(11-20)-oriented InZnRhSr surface (#160), 8.8 Å thick film
functional: HSEsol
N(E) within ~0.2 eV of EF: 0.552 states/eV per atom